| formula | symmetry | case | method | remark | conduction-band effective mass [m0] |
|---|---|---|---|---|---|
| rhombohedral Sn2PtSe6 | R-3, No. 148 | sheet, 2-layer | r2SCAN+rVV10 | doubtful: two programs disagree under rev-vdW-DF2 | 0.72 |
| triclinic MgPbTeSe | P-1, No. 2 | - | HSE | - | 0.25 |
| tetragonal Cs2AgAuBr6 | I4/mmm, No. 139 | - | GGA-PBEsol | - | 0.23 |
| monoclinic RhTeBr | C2/m, No. 12 | sheet, 2-layer | r2SCAN+D3(BJ) | - | 0.33 |